triclinic NH4Ge3O4(BO4) (space group P-1, no. 2), n-type carriers
functional: HSE06 with spin–orbit coupling
(S²σ/τ)_max at room temperature: 2.9 ×10¹⁰ W/(m K² s)
(S²σ/τ)_max at T = 600 K: 7.9 ×10¹⁰ W/(m K² s)
(S²σ/τ)_max at T = 900 K: 14 ×10¹⁰ W/(m K² s)

rhombohedral GeAs2Se4 (space group R-3m, no. 166)
functional: HSE06 with spin–orbit coupling
intrinsic electrical conductivity in the a direction divided by the relaxation time at 600 K: 0.0090 ×10¹⁸ per Ω m s
intrinsic electrical conductivity in the a direction divided by the relaxation time at 900 K: 0.21 ×10¹⁸ per Ω m s
intrinsic electrical conductivity in the c direction divided by the relaxation time at 600 K: 0.0043 ×10¹⁸ per Ω m s
intrinsic electrical conductivity in the c direction divided by the relaxation time at 900 K: 0.10 ×10¹⁸ per Ω m s